At the r²SCAN level, a neutral Rh-site vacancy (8-fold site) in RuRh$_{2}$NiAl$_{4}$ (P4mm) (supercell of 32 atoms) shows an average outward movement of the atoms coordinating the defect site of -0.024 Å and a maximum atomic displacement in the host lattice of 0.035 Å. At the r²SCAN level, a neutral Au-site vacancy (next to 2 Ag and 6 In) in Au$_{2}$AgIn$_{2}$ (Pmmn) (supercell of 30 atoms) shows an average outward movement of the atoms coordinating the defect site of -0.163 Å and a maximum atomic displacement in the host lattice of 0.215 Å. At the r²SCAN level, a neutral Zn-site vacancy in ordered Cd$_{0.5}$Zn$_{0.5}$O (I-42d) (supercell of 32 atoms) shows an average outward movement of the atoms coordinating the defect site of 0.236 Å and a maximum atomic displacement in the host lattice of 0.240 Å. At the r²SCAN level, a neutral Se-site vacancy (site 4 of 6) in ordered Mg$_{0.5}$Zn$_{0.5}$Se (P3m1) (supercell of 36 atoms) shows an average outward movement of the atoms coordinating the defect site of -0.290 Å and a maximum atomic displacement in the host lattice of 0.328 Å. According to r²SCAN, a neutral Hf-site vacancy in ordered Hf$_{0.5}$Ti$_{0.5}$MoN (Pm) (supercell of 24 atoms) has an average outward movement of the atoms coordinating the defect site of 0.017 Å and a maximum atomic displacement in the host lattice of 0.186 Å. At the GGA-PBEsol level, a neutral Sn vacancy (10-fold site) in BaSn4Sb2 (R-3m) (28-atom cell) shows an average outward movement of the atoms coordinating the defect site of 0.039 Å and a maximum atomic displacement in the host lattice of 0.200 Å. According to r²SCAN, a neutral Ni vacancy (site 4 of 7) in CoPdNi10 (Imm2) (36-atom cell) has an average outward movement of the atoms coordinating the defect site of -0.034 Å and a maximum atomic displacement in the host lattice of 0.056 Å. According to GGA-PBEsol, a neutral Ru-on-Co antisite (next to 8 Al, 3 Co and 3 Ni) in RuCo2Ni3Al6 (Pmm2) (24-atom cell) has an average outward movement of the atoms coordinating the defect site of 0.023 Å and a maximum atomic displacement in the host lattice of 0.043 Å. According to r²SCAN, a neutral In-site vacancy (site 2 of 2) in SrIn$_{2}$SnO$_{6}$ (R3) (supercell of 40 atoms) has an average outward movement of the atoms coordinating the defect site of 0.100 Å and a maximum atomic displacement in the host lattice of 0.409 Å. According to r²SCAN, a neutral Ge vacancy (8-fold site) in CaZn4Ge3 (P4/mmm) (32-atom cell) has an average outward movement of the atoms coordinating the defect site of -0.273 Å and a maximum atomic displacement in the host lattice of 0.274 Å. According to r²SCAN, a neutral Sn-site vacancy in Hf$_{3}$C$_{2}$Sn (P6$_{3}$/mmc) (supercell of 36 atoms) has an average outward movement of the atoms coordinating the defect site of -0.001 Å and a maximum atomic displacement in the host lattice of 0.051 Å. At the GGA-PBEsol level, a neutral Cl-site vacancy (1-fold site) in TlZnCl$_{3}$ (C2/m) (supercell of 30 atoms) shows an average outward movement of the atoms coordinating the defect site of -0.277 Å and a maximum atomic displacement in the host lattice of 1.556 Å. According to HSE, a neutral Cs-on-K antisite in CsK$_{2}$PdF$_{5}$ (P4/mbm) (supercell of 36 atoms) has an average outward movement of the atoms coordinating the defect site of 0.136 Å and a maximum atomic displacement in the host lattice of 0.198 Å. According to r²SCAN, a neutral Ti-site vacancy (site 2 of 2) in Ti$_{5}$TaIr$_{2}$ (P-4m2) (supercell of 32 atoms) has an average outward movement of the atoms coordinating the defect site of -0.017 Å and a maximum atomic displacement in the host lattice of 0.390 Å. According to r²SCAN, a neutral Ni-on-Co antisite in Ru$_{2}$CoNi$_{2}$Al$_{3}$ (R3m) (supercell of 32 atoms) has an average outward movement of the atoms coordinating the defect site of 0.000 Å and a maximum atomic displacement in the host lattice of 0.016 Å. According to r²SCAN, a neutral Pt-on-Si antisite (site 3 of 3) in Y$_{2}$Ir$_{3}$PtSi$_{4}$ (P-4m2) (supercell of 30 atoms) has an average outward movement of the atoms coordinating the defect site of 0.125 Å and a maximum atomic displacement in the host lattice of 0.330 Å.